Simulation summary

1. Al2AsSb (P-4m2): SCAN single-crystal elastic constant C13 47.42 GPa, single-crystal elastic constant C33 100.0 GPa, single-crystal elastic constant C44 47.86 GPa, VRH Poisson's ratio 0.256, Vickers hardness H_V from an empirical formula 5.683 GPa, polycrystalline longitudinal elastic wave velocity v_l 5.353 km/s